{"compound": "amorphous Si3N4 surface with 4.3 NH2 nm⁻² and 4.3 NH nm⁻²", "system": "reaction N-H* + Hf(NEtMe)4 → N-Hf(NEtMe)3* + HNEtMe (Hf(NEtMe)4 = tetrakis(ethylmethylamido)hafnium) at a full inhibitor layer of acetylacetone (enol) (bound by Hacac + NH2* → C5H7O2* + NH3; 3.4 per nm²), surface cell area 1.16 nm², p = 10 Pa", "method": "transition-state theory on rev-vdW-DF2//r²SCAN+rVV10", "remark": "not checked against measurements; from a constrained structure, not a true saddle; its edge-sharing tetrahedra may be unusually reactive; one patch of a glass that a learned potential made; the slab has a lower form; with estimated vibrations", "log10 of the first-order rate constant for reaction of the adsorbed species, in s⁻¹, at 250 °C": -62.3}
{"compound": "methylated amorphous SiO2 (a model of SiOCH), with 2.8 Si-CH3 and 1.4 OH per nm²", "system": "reaction O-H* + Ru(tmm)(CO)3 → O-Ru(CO)3(tmm·H)* (Ru(tmm)(CO)3 = tricarbonyl(trimethylenemethane)ruthenium) at a full inhibitor layer of (dimethylamino)dimethyl(3,3,3-trifluoropropyl)silane (bound by SiMe2(C2H4CF3)(NMe2) + H* → SiC5H10F3* + C2H7N; 0.7 per nm²), 1.45 nm² cell, gas at 10 Pa", "method": "transition-state theory on optB88-vdW//r²SCAN+rVV10", "remark": "not checked against measurements; an unconfirmed saddle; one patch of a glass that a learned potential made; the slab may have a lower form; with estimated vibrations", "log10 of the first-order rate constant for reaction of the adsorbed species, in s⁻¹, at 250 °C": -6.8}
{"compound": "a-HfO2 slab with 6.7 surface OH per nm²", "system": "reaction HfCl4 → HfCl3* + Cl* at a full inhibitor layer of butylphosphonic acid (bound by BuPO3H2 + OH* → PC4H10O3* + H2O; 3.3 per nm²), less one molecule per cell,, surface cell area 1.19 nm², p = 10 Pa", "method": "transition-state theory on rev-vdW-DF2//r²SCAN+rVV10", "remark": "not checked against measurements; an unconfirmed saddle; one patch of a glass that a learned potential made; with estimated vibrations", "log10 of the first-order rate constant for reaction of the adsorbed species, in s⁻¹, at 250 °C": 10.4}
{"compound": "a-Al2O3 slab with 7.2 surface OH per nm²", "system": "reaction O-H* + MoCl5 → O-MoCl4* + HCl at a full inhibitor layer of methanesulfonic acid (bound by MeSO3H + OH* → CH3SO3* + H2O; 3.6 per nm²), surface cell area 1.11 nm², p = 10 Pa", "method": "transition-state theory on rev-vdW-DF2//r²SCAN+rVV10", "remark": "not checked against measurements; a surface atom is drawn up, over an unknown barrier; an unconfirmed saddle; one patch of a glass that a learned potential made; other bonds change too; the slab has a lower form; with estimated vibrations", "log10 of the first-order rate constant for reaction of the adsorbed species, in s⁻¹, at 400 °C": -0.2}